Relaxed structures from a DFT study of CO2 adsorbed on Al/Cu-terminated θ-CuAl2(101)

They can include metastable forms and reference structures, such as a clean host or a free molecule. Learned potentials proposed many of the starting structures, and made any amorphous part.

A slab (Al48CCu24O2), relaxed in rev-vdW-DF2 with the first 30 atoms held:
75
Lattice="12.0884 0 0 -3.0221 11.6434 0 0 0 20" pbc="T T F"
Al 3.979 2.763 6
Al 10.023 2.763 6
Al 0.957 6.644 6
Al 7.001 6.644 6
Al -2.065 10.525 6
Al 3.979 10.525 6
Cu 0 1.254 6.348
Cu 6.044 1.254 6.348
Cu 3.022 5.135 6.348
Cu 9.066 5.135 6.348
Cu 0 9.016 6.348
Cu 6.044 9.016 6.348
Al 0.957 3.626 6.696
Al 7.001 3.626 6.696
Al 3.979 7.507 6.696
Al 10.023 7.507 6.696
Al 0.957 11.388 6.696
Al 7.001 11.388 6.696
Al 2.065 1.235 7.896
Al 8.11 1.235 7.896
Al -0.957 5.116 7.896
Al 5.088 5.116 7.896
Al 2.065 8.997 7.896
Al 8.11 8.997 7.896
Cu 3.022 3.607 8.244
Cu 9.066 3.607 8.244
Cu 0 7.488 8.244
Cu 6.044 7.488 8.244
Cu 3.022 11.369 8.244
Cu 9.066 11.369 8.244
Al 5.097 2.092 8.636
Al 11.091 2.072 8.6
Al 2.046 5.958 8.582
Al 8.101 5.976 8.584
Al -0.978 9.841 8.584
Al 5.079 9.852 8.576
Al 0.955 3.562 9.727
Al 3.972 7.461 9.733
Al 7.054 3.609 9.769
Al 10.042 7.437 9.757
Al 0.952 11.32 9.752
Al 7.011 11.331 9.791
Cu 2.978 2.027 10.12
Cu -0.015 5.925 10.132
Cu 6.017 5.931 10.118
Cu 2.993 9.81 10.14
Cu 9.057 9.794 10.132
Cu 9.061 2.042 10.241
Al 6.991 0.488 10.511
Al 3.951 4.407 10.47
Al 7.042 8.205 10.472
Al 0.94 8.268 10.497
Al 0.859 0.53 10.585
Al 10.078 4.303 10.553
Al 2.032 5.922 11.647
Al 5.043 9.68 11.589
Al -1.024 9.754 11.639
Al 4.928 2.022 11.697
Al 8.053 5.822 11.657
Cu 9.052 0.302 12.046
Cu 3.003 0.413 12.022
Al 11.166 2.056 11.958
Cu 0.103 4.355 12.018
Cu 5.968 4.365 11.992
Cu 9.097 8.136 12.02
Cu 3.012 8.203 12.023
Al 1.795 2.619 12.32
Al -1.363 6.36 12.347
Al 4.708 6.482 12.322
Al 7.679 10.144 12.333
Al 1.62 10.267 12.345
Al 7.452 2.532 12.357
C 9.321 1.626 13.471
O 10.52 2.013 13.74
O 8.313 2.312 13.956

A slab (Al48CCu24O2), relaxed in rev-vdW-DF2 with the first 30 atoms held:
75
Lattice="12.0884 0 0 -3.0221 11.6434 0 0 0 20" pbc="T T F"
Al 3.979 2.763 6
Al 10.023 2.763 6
Al 0.957 6.644 6
Al 7.001 6.644 6
Al -2.065 10.525 6
Al 3.979 10.525 6
Cu 0 1.254 6.348
Cu 6.044 1.254 6.348
Cu 3.022 5.135 6.348
Cu 9.066 5.135 6.348
Cu 0 9.016 6.348
Cu 6.044 9.016 6.348
Al 0.957 3.626 6.696
Al 7.001 3.626 6.696
Al 3.979 7.507 6.696
Al 10.023 7.507 6.696
Al 0.957 11.388 6.696
Al 7.001 11.388 6.696
Al 2.065 1.235 7.896
Al 8.11 1.235 7.896
Al -0.957 5.116 7.896
Al 5.088 5.116 7.896
Al 2.065 8.997 7.896
Al 8.11 8.997 7.896
Cu 3.022 3.607 8.244
Cu 9.066 3.607 8.244
Cu 0 7.488 8.244
Cu 6.044 7.488 8.244
Cu 3.022 11.369 8.244
Cu 9.066 11.369 8.244
Al 5.103 2.099 8.637
Al 11.102 2.074 8.577
Al 2.035 5.962 8.619
Al 8.078 5.956 8.568
Al -0.958 9.865 8.585
Al 5.068 9.862 8.578
Al 0.978 3.55 9.729
Al 9.975 7.442 9.744
Al 0.97 11.342 9.748
Al 7.001 11.343 9.745
Al 7.061 3.607 9.835
Al 3.995 7.462 9.754
Cu 3.015 9.819 10.138
Cu 9.061 9.828 10.118
Cu 3.01 2.041 10.163
Cu 9.052 2.072 10.182
Cu 6.036 5.938 10.173
Cu -0.047 5.957 10.211
Al 10.096 4.377 10.395
Al 0.992 0.473 10.498
Al 6.983 0.538 10.517
Al 3.925 4.387 10.507
Al 0.962 8.309 10.489
Al 6.99 8.311 10.502
Al 11.102 1.957 11.64
Al 5.061 1.976 11.72
Al 1.997 5.939 11.68
Al -1.003 9.74 11.712
Al 5.038 9.798 11.651
Al 8.007 5.978 11.767
Cu 3.045 0.406 12.04
Cu 9.053 0.457 12.022
Cu 0.087 4.255 11.975
Cu 5.959 4.285 12.004
Cu 3.053 8.216 12.022
Cu 9.047 8.268 11.987
Al 1.711 10.33 12.333
Al 7.71 10.353 12.33
Al 1.664 2.457 12.372
Al 7.829 2.657 12.434
Al 4.664 6.403 12.356
Al -1.19 6.74 12.378
C 9.151 4.923 13.148
O 8.865 3.731 13.56
O 10.256 5.461 13.593

A slab (Al48CCu24O2), relaxed in rev-vdW-DF2 with the first 30 atoms held:
75
Lattice="12.0884 0 0 -3.0221 11.6434 0 0 0 20" pbc="T T F"
Al 3.979 2.763 6
Al 10.023 2.763 6
Al 0.957 6.644 6
Al 7.001 6.644 6
Al -2.065 10.525 6
Al 3.979 10.525 6
Cu 0 1.254 6.348
Cu 6.044 1.254 6.348
Cu 3.022 5.135 6.348
Cu 9.066 5.135 6.348
Cu 0 9.016 6.348
Cu 6.044 9.016 6.348
Al 0.957 3.626 6.696
Al 7.001 3.626 6.696
Al 3.979 7.507 6.696
Al 10.023 7.507 6.696
Al 0.957 11.388 6.696
Al 7.001 11.388 6.696
Al 2.065 1.235 7.896
Al 8.11 1.235 7.896
Al -0.957 5.116 7.896
Al 5.088 5.116 7.896
Al 2.065 8.997 7.896
Al 8.11 8.997 7.896
Cu 3.022 3.607 8.244
Cu 9.066 3.607 8.244
Cu 0 7.488 8.244
Cu 6.044 7.488 8.244
Cu 3.022 11.369 8.244
Cu 9.066 11.369 8.244
Al 5.069 2.099 8.579
Al 11.13 2.102 8.584
Al 2.08 5.979 8.637
Al 8.079 5.956 8.577
Al -0.987 9.843 8.619
Al 5.056 9.837 8.569
Al 0.969 3.579 9.748
Al 7.001 3.582 9.745
Al 10.043 7.431 9.728
Al 6.954 11.325 9.741
Al 4.039 7.49 9.834
Al 0.972 11.343 9.753
Cu 3.015 2.057 10.138
Cu 9.061 2.065 10.118
Cu -0.013 5.92 10.162
Cu 6.03 5.954 10.183
Cu 3.014 9.819 10.174
Cu 9.019 9.838 10.212
Al 7.066 8.266 10.396
Al 0.962 0.545 10.49
Al 6.99 0.546 10.504
Al 3.961 4.419 10.518
Al 10.057 4.355 10.499
Al 0.9 8.268 10.508
Al 8.081 5.841 11.641
Al 5.038 2.036 11.651
Al 11.086 1.975 11.709
Al 2.036 5.854 11.721
Al -1.023 9.82 11.681
Al 4.979 9.857 11.776
Cu 3.053 0.452 12.023
Cu 9.048 0.505 11.987
Cu 0.021 4.285 12.04
Cu 6.03 4.337 12.022
Cu 9.158 8.137 11.974
Cu 2.932 8.162 12.003
Al 1.709 2.566 12.333
Al 7.709 2.589 12.33
Al -1.357 6.337 12.371
Al 4.805 6.539 12.436
Al 1.644 10.284 12.355
Al 7.866 10.608 12.38
C 6.117 8.804 13.163
O 5.833 7.61 13.571
O 7.219 9.344 13.609

A slab (Al48CCu24O2), relaxed in rev-vdW-DF2 with the first 30 atoms held:
75
Lattice="12.0884 0 0 -3.0221 11.6434 0 0 0 20" pbc="T T F"
Al 3.979 2.763 6
Al 10.023 2.763 6
Al 0.957 6.644 6
Al 7.001 6.644 6
Al -2.065 10.525 6
Al 3.979 10.525 6
Cu 0 1.254 6.348
Cu 6.044 1.254 6.348
Cu 3.022 5.135 6.348
Cu 9.066 5.135 6.348
Cu 0 9.016 6.348
Cu 6.044 9.016 6.348
Al 0.957 3.626 6.696
Al 7.001 3.626 6.696
Al 3.979 7.507 6.696
Al 10.023 7.507 6.696
Al 0.957 11.388 6.696
Al 7.001 11.388 6.696
Al 2.065 1.235 7.896
Al 8.11 1.235 7.896
Al -0.957 5.116 7.896
Al 5.088 5.116 7.896
Al 2.065 8.997 7.896
Al 8.11 8.997 7.896
Cu 3.022 3.607 8.244
Cu 9.066 3.607 8.244
Cu 0 7.488 8.244
Cu 6.044 7.488 8.244
Cu 3.022 11.369 8.244
Cu 9.066 11.369 8.244
Al 5.078 2.097 8.568
Al 11.126 2.07 8.596
Al 2.031 5.956 8.588
Al 8.068 5.965 8.605
Al -0.986 9.842 8.594
Al 5.098 9.855 8.595
Al 3.955 7.462 9.712
Al 0.947 11.351 9.721
Al 0.951 3.558 9.766
Al 7.009 3.571 9.775
Al 10.03 7.438 9.761
Al 7.042 11.318 9.77
Cu 9.095 2.032 10.136
Cu -0.023 5.925 10.146
Cu 3.015 9.812 10.123
Cu 9.065 9.803 10.146
Cu 3.032 2.11 10.197
Cu 6.02 5.942 10.239
Al 3.979 4.486 10.424
Al 7.154 0.401 10.471
Al 0.975 0.549 10.524
Al 10.094 4.337 10.535
Al 0.912 8.324 10.498
Al 7.022 8.259 10.527
Al 5.132 1.812 11.526
Al 8.102 5.842 11.632
Al 2.016 5.977 11.612
Al 11.177 2.023 11.699
Al 5.043 9.718 11.749
Al -1.018 9.824 11.693
Cu 9.157 0.404 12.049
Cu 3.028 0.5 12.025
Cu 6.003 4.132 12.047
Cu 9.128 8.173 12.037
Cu 2.964 8.271 12.003
Cu 0.142 4.29 12.066
Al 7.804 2.503 12.314
Al 4.867 6.83 12.336
Al 1.67 10.385 12.328
Al -1.319 6.373 12.369
Al 7.772 10.274 12.361
Al 2.335 3.132 12.522
C 4.59 4.521 13.36
O 3.596 3.782 13.74
O 4.611 5.755 13.808

A slab (Al48CCu24O2), relaxed in rev-vdW-DF2 with the first 30 atoms held:
75
Lattice="12.0884 0 0 -3.0221 11.6434 0 0 0 20" pbc="T T F"
Al 3.979 2.763 6
Al 10.023 2.763 6
Al 0.957 6.644 6
Al 7.001 6.644 6
Al -2.065 10.525 6
Al 3.979 10.525 6
Cu 0 1.254 6.348
Cu 6.044 1.254 6.348
Cu 3.022 5.135 6.348
Cu 9.066 5.135 6.348
Cu 0 9.016 6.348
Cu 6.044 9.016 6.348
Al 0.957 3.626 6.696
Al 7.001 3.626 6.696
Al 3.979 7.507 6.696
Al 10.023 7.507 6.696
Al 0.957 11.388 6.696
Al 7.001 11.388 6.696
Al 2.065 1.235 7.896
Al 8.11 1.235 7.896
Al -0.957 5.116 7.896
Al 5.088 5.116 7.896
Al 2.065 8.997 7.896
Al 8.11 8.997 7.896
Cu 3.022 3.607 8.244
Cu 9.066 3.607 8.244
Cu 0 7.488 8.244
Cu 6.044 7.488 8.244
Cu 3.022 11.369 8.244
Cu 9.066 11.369 8.244
Al 5.033 2.08 8.598
Al 11.128 2.093 8.595
Al 2.045 5.966 8.584
Al 8.085 5.965 8.577
Al -0.985 9.829 8.573
Al 5.072 9.85 8.58
Al 6.988 3.559 9.738
Al 10.038 7.432 9.742
Al 3.99 7.46 9.721
Al 0.966 11.318 9.713
Al 0.971 3.597 9.789
Al 7.012 11.328 9.757
Cu 9.016 2.033 10.131
Cu 6.024 5.914 10.128
Cu 3.01 9.803 10.125
Cu 9.043 9.773 10.142
Cu 2.967 2.078 10.213
Cu 0.035 5.931 10.206
Al 0.997 0.387 10.458
Al 6.979 0.496 10.5
Al 10.031 4.364 10.496
Al 0.99 8.229 10.532
Al 7.001 8.248 10.495
Al 3.859 4.476 10.558
Al 11.015 1.924 11.597
Al 5.012 1.998 11.642
Al 8.049 5.873 11.636
Al 5.055 9.77 11.64
Al -0.999 9.686 11.656
Al 2.017 6.034 11.942
Cu 3.061 0.331 11.955
Cu 9.045 0.411 12.026
Cu -0.081 4.234 12.034
Cu 6.034 4.306 12.002
Cu 9.056 8.18 12.036
Cu 3.104 8.25 12.02
Al 1.503 2.217 12.339
Al 7.665 2.503 12.339
Al -1.398 6.4 12.316
Al 4.775 6.497 12.3
Al 1.688 10.266 12.344
Al 7.698 10.281 12.343
C 1.306 4.24 13.429
O 1.896 5.353 13.705
O 1.787 3.125 13.917
